{"compound": "thallium copper hafnium selenide TlCuHfSe3", "space_group": "Cmcm, No. 63", "system": "mobile holes (h⁺)", "method": "HSE06 + spin-orbit coupling", "highest power factor over relaxation time (300 K) [×10¹⁰ W/(m K² s)]": 7.5, "highest power factor over relaxation time (600 K) [×10¹⁰ W/(m K² s)]": 15, "highest power factor over relaxation time (900 K) [×10¹⁰ W/(m K² s)]": 23}